- anatase TiO2 with 1 Ga for Ti and 1 Sb for Ti in 16 formula units, lowest arrangement found, stress-free, space group Pm: DD-PBE0 on r²SCAN+rVV10 geometries (remark: not checked against measurements) computed Eg 3.72 eV